First-principles data

## CsCuSeBr6 (C2)
r2SCAN+rVV10 results
electron density-of-states effective mass: 8.4 m_0
effective conduction band density of states (300 K): 6.1e+20 cm^-3
energy offset of the second conduction band from the first: 0.11 eV
effective mass of a hole (m*h): 16 m_0
valence-band density-of-states effective mass: 11 m_0
valence band effective density of states Nv at 300 K: 9.2e+20 cm^-3

## C13H10N2O3 (P-1)
r2SCAN+rVV10 results
average C Bader charge: 0.14 e
average H Bader charge: 0.13 e
average O Bader charge: -0.74 e
average N Bader charge: -0.48 e

## Ho4Sb3 (I-43d)
r2SCAN+rVV10 results
shortest Ho–Sb bond length: 3.03 Å

## Y2MgSe (R-3m)
r2SCAN+rVV10 results
Fermi-level density of states: 0.67 per eV per atom

## Y2NiGe3 (P6/mmm)
r²SCAN results
shortest Ni–Ge bond length: 2.26 Å
shortest Y–Ge bond length: 3.08 Å

## Nb4GaC2 (R-3m)
r²SCAN results
elastic constant C11: 362 GPa
elastic constant C12: 120 GPa
elastic constant C13: 131 GPa
elastic constant C33: 316 GPa
elastic constant C44: 82.3 GPa
elastic constant C14: 32.2 GPa

## TiAsTe (Immm)
HSE results
calculated Eg (with SOC): 0.00 eV

## CaMg6Ga6 (Immm)
r²SCAN results
modulus of elasticity in shear: 24.0 GPa
tensile modulus: 62.3 GPa
Poisson's coefficient ν: 0.30
calculated density: 3.88 g/cm3
bulk modulus −V(∂P/∂V): 51.8 GPa
elastic anisotropy (universal index): 0.30

## ordered NpBr1.5Cl1.5 (P-6)
r2SCAN+rVV10 results
formation energy from the elements: -2.24 eV/atom

## Li5SbS4Cl2 (Amm2)
r²SCAN results
formation energy from the elements: -1.33 eV/atom

## RbCu2SnCl8 (P-1)
r2SCAN+rVV10 results
energy offset ΔE to the next same-spin valence band: 0.26 eV

## ZrFeRhAl (F-43m)
r²SCAN results
electron density-of-states effective mass: 3.1 m_0
effective conduction band density of states (300 K): 1.4e+20 cm^-3
E(next same-spin CB) − E(lowest CB): 0.00 eV
effective mass of a hole (m*h): 0.39 m_0
valence-band density-of-states effective mass: 1.4 m_0
valence band effective density of states Nv at 300 K: 4.3e+19 cm^-3

## AgNbWO6 (P-31c)
r²SCAN results
formation energy from the elements: -2.13 eV/atom

## Li4CrPu3S8 (R-3m)
r²SCAN results
valence band effective density of states Nv at 300 K: 2.3e+21 cm^-3
energy offset ΔE to the next same-spin valence band: 0.00 eV
absolute VBM↑–VBM↓ separation: 1.58 eV

## La2Rh2In (P4/mbm)
r²SCAN results
bandwidth of hyperbolic dispersion: 0.00 eV
interband ε2 averaged over 800–2500 nm: 47

## Sc5MgPt4 (P4/mmm)
r²SCAN results
formation energy from the elements: -1.06 eV/atom